When VNbO4 in #113 is calculated with LDA, the electronic density of states near the Fermi level (within about 0.4 eV) is 0.424 states/eV per atom, the spin polarisation in the vicinity of the Fermi level is 61.97 % and the largest on-site spin moment is 1.539 Bohr magnetons.
We ran PBE on the (100) surface plane of Ga2PAs in #31 (5.9-Å-thick slab) and found that its ionization potential (IP) is 5.23 eV.
When the (11-20) surface of AlBNP in P3m1 (6.3 Å film) is calculated with r2SCAN, the γ_surf is 1.39 J/m^2.
We ran PBE on the (010) surface plane of Zn4S3Se in #8 (5.9-Å-thick slab) and found that its ionization potential (IP) is 5.95 eV.
When Se substituting for I in KIF4 in Fmmm (1 in 4) is calculated with PET-OMat-S+D3(BJ) (machine-learned potential), the substitution energy is 0.54 eV.
We ran PET-OMAD-S (machine-learned potential) on HfTa3 in Cmmm and found that its volume per atom is 18.4 Å^3/atom.
We ran PBE on the (11-20) surface plane of LaAuO2 in #166 (7.8-Å-thick slab) and found that its γ_surf is 0.63 J/m^2.
When S substituting for F in CaF2 in Fm-3m (1 in 32) is calculated with r2SCAN, the total magnetization of the cell is 1 Bohr magnetons and the largest on-site spin moment is 0.609 Bohr magnetons.
When the (100) surface plane of Mg4ZnS5 in #12 (15.9-Å-thick slab) is calculated with r2SCAN, the calculated min. direct gap is 1.698 eV.
We ran PBEsol on TaNbP2 in #25 and found that its electronic density of states near the Fermi level (within about 0.4 eV) is 0.230 states/eV per atom.
When a neutral vacancy on the N sublattice in TiNbCN in #123 (32-atom host supercell, chemical potentials taken from the elemental phases) is calculated with PBE (remark: doubtful: it includes the strain energy of another functional's geometry), the E_f is 2.44 eV.
We ran r2SCAN on P substituting for Si in SnSiGe2 in Pmm2 (12.5% P) and found that its calculated E_gap (HOMO-LUMO) is 0.000 eV.